Computed values

[r²SCAN] Mn replacing Mo at the coincidence heterointerface of the tetragonal polymorph of MoSi2, (110) face, and the N-terminated (111) face of TiN, energetically preferred site, 0.71 nm² of interface per solute atom, 4:9 surface cells matched at 0.1°, mismatch strain of 0.9% and 0.6% taken up by TiN (remark: an idealized interface, with no sites tried inside the TiN): shortest Mn-N distance from the solute = 2.08 Å, shortest Mn-Si distance from the solute = 2.41 Å, shortest Mn-Ti distance from the solute = 2.73 Å, shortest Mn-Mo distance from the solute = 2.80 Å, Bader charge of the Mn solute = 0.88 e, Hirshfeld magnetic moment of the Mn solute = 3.33 μB